Computed values

Formula	Symmetry	Case	Theory	Result
ordered ZnS0.5Te0.5	R3m	-	r2SCAN	lowest zone-centre optic mode frequency (negative when imaginary) 37.43 cm⁻¹
VZrCN	P4/nmm	in the VTiCN lattice	HISS+SOC	computed bandgap energy 0.00 eV
Cs2NaInI4	P2/m	-	PET-MAD-S 1.6 (machine-learned potential)	mean atomic volume 46.5 Å3/atom
N2S3O2	C2/c	-	rVV10	lowest zone-centre optic mode frequency (negative when imaginary) 37.84 cm⁻¹